Simulation summary

HSE06-D3(BJ)//r²SCAN+rVV10 predicts that the reaction BCl3(g) → BCl2* + Cl* (dissociative adsorption) at the two atoms of the upper terrace's last dimer (bare Si and bare Si) on otherwise H-covered Si(001)-2×1 with rebonded SB steps (4.73 nm² cell) (remark: not checked against measurements; a bare dimer is flat rather than buckled in some state) has an adsorption energy before reaction (negative if bound) of -0.42 eV and a reaction energy (from the separated reactants to the product) of -2.42 eV.
HSE06-D3(BJ)//r²SCAN+rVV10 with a ωB97M-V cluster correction gives the etch step (*O)SiF3 + FNO(g) → *ONO + SiF4(g) (FNO breaking the last Si-O back bond; once the site has reacted with 2 HF) on amorphous SiO2 with 4.1 F per nm² (at the Si that starts bonded to F at 1.56, F at 1.57, F at 1.57 and O at 1.60 Å, whose 1.60 Å bond breaks, 1.45 nm² cell) (remark: not checked against measurements; one patch of a glass that a learned potential made; one site of one small amorphous model; the surface is metastable, as it has a lower form) an adsorption energy before reaction (negative if bound) of -0.34 eV, a reaction energy (from the separated reactants to the separated products) of 0.34 eV and a reaction energy (from the separated reactants to the adsorbed products, before desorption) of 0.19 eV.